{"compound": "pristine AlN (10-10) facet", "system": "surface N atom (bonded to 3 Al, and to Sn of the adsorbate; 0.1 Å above the adsorbate-free surface's top heavy atom) beside reacted Sn(NMe2)4 (split into C4H12N2Sn (on Al and N), C2H6N (on Al and N) and C2H6N (on Al)), at a coverage of 0.59/nm²", "method": "r²SCAN+rVV10", "remark": "other products may be lower", "smallest bond length d(N–Al) [Å]": 1.85, "longest N–Al bond length [Å]": 1.88, "interatomic distance of the N-Sn bond (substrate to adsorbate) [Å]": 2.28}